DFT results

B3PW91 gives tetragonal calcium difluoride (CaF₂) (space group P4₂/mnm, No. 136) (remark: doubtful: it includes the strain energy of another functional's geometry) an energy relative to the fluorite phase of 41.34 meV atom⁻¹.
PET-MAD-S 1.6 (machine-learned potential) gives hexagonal barium difluoride (BaF₂) (space group P6̄2m, No. 189) an energy relative to the fluorite phase of 25.96 meV atom⁻¹.